When rock-salt LaP (Fm-3m) is calculated with GGA-PBE, the bulk modulus B is 74 GPa. Experiment gives it a bulk modulus of 67 GPa.
When YBi2 (Cmce) is calculated with LAK, the mean density of states in a window of roughly ±0.4 eV centred on E$_F$ is 0.354 states/eV per atom.
When MgCd2Zn5Se8 (P3m1) is calculated with GGA-PBE, the formation enthalpy is -0.74 eV per atom.
We ran RPBE on Lu6AuCd (Pm-3) (at 6 GPa) and found that its theoretical energy band gap is 0.00 eV.
We ran LAK on cubic perovskite potassium metaniobate ((001) in-plane biaxial strain of +1%) and found that its elastic strain energy is 3.066 meV atom⁻¹ and its mean in-plane stress σ$_∥$ (positive = tensile) is 4.253 GPa.
When Ti$_2$V$_2$CN (C2/m) ((001) in-plane biaxial strain of -0.5%) is calculated with r²SCAN, the longest N bond length in the first coordination shell is 2.064 Å and the ε$_{zz}$ (z normal to the (001) plane) is 0.307 %.
We ran PET-OMAD-S (machine-learned potential) on the lithium aluminum tungsten oxide LiAlW$_2$O$_8$ (P2) (remark: without LO-TO splitting) and found that its highest Γ-point phonon frequency is 920 cm⁻¹.
When Sc3Y2N5 (I4/mmm) is calculated with PET-OMat-S+D3(BJ) (machine-learned potential), the elastic modulus C$_{44}$ is 139.2 GPa.